Simulation summary

K2PtSeS [Pmmm], -2.4% biaxial strain in the (001) plane | PET-OMat-S (machine-learned potential) | energy relative to the unstrained cell 9.292 meV/atom | mean in-plane stress, positive in tension -2.414 GPa
In<sub>2</sub>Ga<sub>3</sub>Al<sub>3</sub>N<sub>8</sub> [Cm], uniaxial strain ∥ [001]: +1% | DFT-PBE | energy relative to the unstrained cell 0.898 meV/atom | uniaxial stress, positive in tension 2.435 GPa
In<sub>4</sub>Te<sub>2</sub>SeS [P3m1], (0001)-plane biaxial strain: +1.5%, cell clamped out of plane | PET-MAD-S 1.6+D3(BJ) (machine-learned potential) | energy relative to the unstrained cell 3.542 meV/atom | mean in-plane stress, positive in tension 1.167 GPa
GeSiO4 [C2], +0.75% uniaxial strain along [100] | DFT-PBE | energy relative to the unstrained cell 0.119 meV/atom | uniaxial stress, positive in tension 0.442 GPa
SiGe [Cm], -1.6% biaxial strain in the (010) plane | GFN1-xTB (tight binding) | energy relative to the unstrained cell 5.676 meV/atom | mean in-plane stress, positive in tension -2.484 GPa
MgPtO2 [R-3m], +3% uniaxial strain along [11-20] | SevenNet-0 (machine-learned potential) | energy relative to the unstrained cell 1.181 meV/atom | uniaxial stress, positive in tension 0.977 GPa
Ba2CaHf3O9 [Amm2], +2.4% uniaxial strain along [100] | DFT-PBE | energy relative to the unstrained cell 6.510 meV/atom | uniaxial stress, positive in tension 5.983 GPa
Sb<sub>8</sub>Te<sub>9</sub> [R-3m], uniaxial strain ∥ [11-20]: -2% | PBE+D3(BJ) | energy relative to the unstrained cell 1.983 meV/atom | uniaxial stress, positive in tension -1.029 GPa
Li<sub>3</sub>Al<sub>2</sub>Bi<sub>2</sub> [C2/m], biaxially strained by -1% in the (010) plane | SevenNet-l3i5 (machine-learned potential) | energy relative to the unstrained cell 0.982 meV/atom | mean in-plane stress, positive in tension -0.636 GPa
B1 gallium nitride, biaxially strained by -3% in the (001) plane | GFN1-xTB (tight binding) | energy relative to the unstrained cell 15.89 meV/atom | mean in-plane stress, positive in tension -7.993 GPa
germanium monosulfide (GeS) [R3m], biaxially strained by -0.75% in the (0001) plane | PET-OMat-S (machine-learned potential) (remark: doubtful: it relaxed to a cell whose proportions differ from the given one's by over 8%) | energy relative to the unstrained cell 0.294 meV/atom | mean in-plane stress, positive in tension -0.361 GPa
Zr<sub>3</sub>Ge<sub>3</sub>N<sub>8</sub> [C2], biaxially strained by -1% in the (100) plane | SevenNet-l3i5 (machine-learned potential) | energy relative to the unstrained cell 1.397 meV/atom | mean in-plane stress, positive in tension -1.712 GPa
MoPt<sub>2</sub> [Immm], applied [001]–[010] shear of +4.5% | CHGNet 0.3.0 (machine-learned potential) | energy relative to the unstrained cell 3.221 meV/atom | shear stress 1.787 GPa
ordered Si<sub>0.5</sub>Ge<sub>0.5</sub>C<sub>7</sub> [Imm2], biaxially strained by +1.5% in the (001) plane | GFN1-xTB (tight binding) | energy relative to the unstrained cell 7.272 meV/atom | mean in-plane stress, positive in tension 10.74 GPa
InGaAl2S5O [#1], ε_biax = +3% in the (001) plane | DFT-PBEsol | energy relative to the unstrained cell 14.29 meV/atom | mean in-plane stress, positive in tension 3.909 GPa
cinnabar-type mercuric oxide, uniaxial strain ∥ [1-100]: +1.5% | PBE+D3(BJ) | energy relative to the unstrained cell 0.422 meV/atom | uniaxial stress, positive in tension 0.543 GPa
ordered EuSe<sub>0.5</sub>Te<sub>0.5</sub> [R-3m], biaxially strained by -1.6% in the (0001) plane | SevenNet-l3i5 (machine-learned potential) | energy relative to the unstrained cell 2.785 meV/atom | mean in-plane stress, positive in tension -0.878 GPa
titanium monosilicide (TiSi) [Cmmm], (001)-plane biaxial strain: -4.5%, cell clamped out of plane | PET-OMAD-S (machine-learned potential) | energy relative to the unstrained cell 62.05 meV/atom | mean in-plane stress, positive in tension -17.28 GPa
SrCaZrTiO<sub>6</sub> [I-4], uniaxial strain ∥ [100]: -2% | PET-MAD-S 1.6+D3(BJ) (machine-learned potential) | energy relative to the unstrained cell 3.410 meV/atom | uniaxial stress, positive in tension -4.434 GPa
Zr<sub>3</sub>TiNb<sub>2</sub>N<sub>6</sub> [Pm], uniaxial [100] strain of +3%, laterally clamped | PET-OMAD-S (machine-learned potential) | energy relative to the unstrained cell 11.80 meV/atom | uniaxial stress, positive in tension 11.12 GPa
tungsten disulfide (WS<sub>2</sub>), two-dimensional (2D) nanosheet, uniaxial strain of +6% parallel to the shortest primitive vector | MACE-MPA-0 (machine-learned potential) | energy relative to the unstrained cell 25.72 meV/atom | uniaxial stress, positive in tension 4.268 N/m
spinel cadmium indate, biaxially strained by +0.75% in the (001) plane | DFT-PBEsol | energy relative to the unstrained cell 0.457 meV/atom | mean in-plane stress, positive in tension 1.004 GPa
Zintl phase sodium thallide, biaxially strained by +1% in the (110) plane | PET-MAD-S 1.6 (machine-learned potential) | energy relative to the unstrained cell 0.663 meV/atom | mean in-plane stress, positive in tension 0.396 GPa
CoAl [Pmm2], -2.25% uniaxial strain along [001] | EAM (force field) (remark: doubtful: it relaxed to a cell whose proportions differ from the given one's by over 8%) | energy relative to the unstrained cell 2.172 meV/atom | uniaxial stress, positive in tension -2.575 GPa
HfZr<sub>2</sub>TiN<sub>4</sub> [Imm2], biaxially strained by +0.75% in the (001) plane | PET-MAD-S 1.6 (machine-learned potential) | energy relative to the unstrained cell 2.235 meV/atom | mean in-plane stress, positive in tension 4.191 GPa
ordered W<sub>0.25</sub>Mo<sub>0.75</sub>N [C2/m], biaxially strained by -2.4% in the (100) plane | PET-MAD-S 1.6 (machine-learned potential) | energy relative to the unstrained cell 20.11 meV/atom | mean in-plane stress, positive in tension -14.24 GPa
InAlO3 [R32], +2.25% uniaxial strain along [0001], other dimensions held | DFT-PBEsol | energy relative to the unstrained cell 4.556 meV/atom | uniaxial stress, positive in tension 6.458 GPa
B2 AlPd, uniaxial strain ∥ [110]: -1.6% | MEAM (force field) | energy relative to the unstrained cell 1.244 meV/atom | uniaxial stress, positive in tension -1.853 GPa
ordered Sn<sub>0.5</sub>Si<sub>0.5</sub>O<sub>2</sub> [C2/m], (100)-plane biaxial strain: +2%, cell clamped out of plane | MACE-MPA-0 (machine-learned potential) | energy relative to the unstrained cell 4.010 meV/atom | mean in-plane stress, positive in tension 1.510 GPa
PtPdNi<sub>2</sub>Si<sub>4</sub> [Pm], biaxially strained by -3.6% in the (010) plane | PET-OMat-S (machine-learned potential) | energy relative to the unstrained cell 17.59 meV/atom | mean in-plane stress, positive in tension -5.829 GPa
hcp copper, biaxially strained by +1% in the (11-20) plane | GFN1-xTB (tight binding) | energy relative to the unstrained cell 0.670 meV/atom | mean in-plane stress, positive in tension 0.915 GPa
tetragonal BaTiO3 [P4mm], +1.8% shear strain between [110] and [001] | rigid-ion Morse (force field) (remark: doubtful) | energy relative to the unstrained cell 1.693 meV/atom | shear stress 2.350 GPa